Task: estimate the ωB97M-V/SMD//B3LYP-D4 result for the third transition state in the aqueous cleavage of the Si-As bond of SiF3-AsH2 (a cluster model of arsenic-doped silicon) by HF2⁻ (3 further explicit waters, etchant at 1 mol/L, associative path; at this point: Si-As breaks and 2 H transfers).
Answer: Wiberg index of the scissile Si–As bond to the leaving group 0.60, q_IAO(central Si) 1.85 e and IAO atomic charge on the departing As atom -0.10 e